DFT results

Task: estimate the RPBE ΔSCF on r2SCAN+rVV10 geometries result for a surface Co atom (bonded to 9 Co, and to Cl of the adsorbate; 0.1 Å above the adsorbate-free surface's top heavy atom; one of 3 alike) beside the adsorbed product of the step MoO2Cl2 → MoO2Cl* + Cl* on pristine cobalt (0001) substrate (surface coverage 1.19 nm⁻²) (remark: its lab check passed, but had no case like this; the product may have lower forms; about the mean of a spin-split line).
Answer: binding energy offset of the cobalt 2p3/2 photoemission peak from the substrate's own peak -0.21 eV